crystal  symmetry  method  remark  result
Ru₄CuAl₅  #123  DFT-LDA  doubtful: it includes the strain energy of another functional's geometry  enthalpy of formation -0.6 eV atom⁻¹
Ti4CoAg  P4/mmm  r²SCAN+rVV10  -  magnetic moment per atom 0.1 Bohr magnetons per atom